ScPt2Al (space group P6_3/mmc) by WC → near-Fermi-level density of states (DOS, window half-width ≈ 0.2 eV) 0.609 states/eV per atom
Pd3Se2 (space group R32) by HSE03 → near-Fermi-level density of states (DOS, window half-width ≈ 0.2 eV) 0.323 states/eV per atom
vanadium monohydride (space group Cccm) by r²SCAN-L → near-Fermi-level density of states (DOS, window half-width ≈ 0.2 eV) 0.329 states/eV per atom, mean carrier speed at the Fermi energy 4.187 10⁵ m/s
PtPd3 (space group R-3m) by HSE06 hybrid DFT → near-Fermi-level density of states (DOS, window half-width ≈ 0.2 eV) 1.337 states/eV per atom, mean carrier speed at the Fermi energy 3.858 10⁵ m/s
TiNbZn2 (space group P4/mmm), -2% uniaxial strain parallel to [100] by r2SCAN meta-GGA → near-Fermi-level density of states (DOS, window half-width ≈ 0.2 eV) 0.622 states/eV per atom, mean carrier speed at the Fermi energy 4.201 10⁵ m/s, E_strain 2.446 meV per atom, uniaxial stress (+ tensile, − compressive) -2.540 GPa
Mg3Pt2CuGa3 (space group P-62m) by HSE06 hybrid DFT (remark: doubtful) → near-Fermi-level density of states (DOS, window half-width ≈ 0.2 eV) 0.337 states/eV per atom
anti-ThCr2Si2-type Er2BiO2 by HSE06 hybrid DFT → near-Fermi-level density of states (DOS, window half-width ≈ 0.2 eV) 0.096 states/eV per atom, spin polarization around the Fermi energy 0.02 %, largest local magnetic moment (spin contribution) 2.966 μB
PdGeSi (space group I4mm) by HSE06 hybrid DFT → near-Fermi-level density of states (DOS, window half-width ≈ 0.2 eV) 0.401 states/eV per atom, mean carrier speed at the Fermi energy 9.233 10⁵ m/s
quaternary Heusler MnCoNiSn, (001)-plane biaxial strain: +1% by AM05 → near-Fermi-level density of states (DOS, window half-width ≈ 0.2 eV) 0.849 states/eV per atom, mean carrier speed at the Fermi energy 3.324 10⁵ m/s, spin polarization around the Fermi energy -42.91 %, largest local magnetic moment (spin contribution) 3.320 μB, E_strain 0.119 meV per atom, mean in-plane stress σ_∥ (positive = tensile) 0.409 GPa
La2Rh2Ag (space group P2/m), (001) in-plane biaxial strain of +2.4%, no out-of-plane cell relaxation by HSE06 hybrid DFT → near-Fermi-level density of states (DOS, window half-width ≈ 0.2 eV) 0.456 states/eV per atom
RuCo2Ag (space group P3m1), P = 6 GPa by PBEsol+SOC → near-Fermi-level density of states (DOS, window half-width ≈ 0.2 eV) 0.950 states/eV per atom, largest local magnetic moment (spin contribution) 1.675 μB, maximum absolute m_orb over all atomic sites 0.096 μB
SnGe4C (space group P3m1) by GAM → near-Fermi-level density of states (DOS, window half-width ≈ 0.2 eV) 0.172 states/eV per atom